Simulation summary

Pt2RbSe3 in R-3m, rhombohedral, neutral platinum vacancy (4-fold site), 24-atom cell, from the pure elements by r2SCAN => E_form 1.96 eV
Hf4GeC2S in P-6m2, hexagonal, neutral interstitial hafnium, 32-atom cell, from the pure elements by PBEsol (remark: doubtful) => E_form 2.58 eV
Zn7NiY2 in P-4m2, tetragonal, neutral zinc vacancy (site 4 of 5), 30-atom cell, from the pure elements by PBEsol => E_form 0.78 eV
In3PAs2 in P-3m1, trigonal, neutral phosphorus vacancy, 24-atom cell, from the pure elements by PBEsol => E_form 0.43 eV